At the DFT (r2SCAN) level, Ca2Ir4ZnPb3 (P-4m2) shows a mass density of 11.86 g/cc, a mean distance to the closest neighbouring atom of 2.787 Å, a unit-cell parameter a of 4.271 Å, a cell length c of 11.80 Å and a first-shell ⟨d⟩ at the Pb site of 2.677 Å.
At the Stillinger-Weber (force field) level, ordered Hg0.6Zn0.4S (R3m, rhombohedral) (+2% biaxial strain in the (11-20) plane) shows a volume of 23 A^3/atom.